First-principles data

At the PBE+D3(BJ) level, Si substituting for Ga (next to 1 Ga and 3 Se) in Ga2SeS (space group P-6m2) (1 in 16) shows a lattice constant a of 3.703 Å, a lattice constant c of 15.53 Å, a mean distance from the doped site to its 4 nearest neighbours of 2.390 Å and a change in volume per atom of -0.297 %.